Calculated properties

- an isolated pair of neutral Al and Ba atoms, lowest electronic state found, relative to the separate atoms: scalar-relativistic ωB97M-V (remark: not checked against measurements) interaction energy (0.6 Å apart) 791.1 eV, interaction energy (0.7 Å apart) 482.2 eV, interaction energy (0.8 Å apart) 302.8 eV, interaction energy (0.9 Å apart) 200.5 eV, interaction energy (1 Å apart) 139.7 eV, interaction energy (1.1 Å apart) 100.5 eV